{"compound": "Gd2S3-type yttrium(III) oxide (001)", "system": "19.2 Å thick film", "method": "r2SCAN+rVV10", "electron affinity [eV]": 1.44, "experiment": "Y2O3 (Ia-3): electron affinity = 1.84 eV"}
{"compound": "SrPbSe2 (110)", "space_group": "P4/mmm", "system": "12.3 Å thick film", "method": "DFT-r2SCAN", "electron affinity [eV]": 2.72}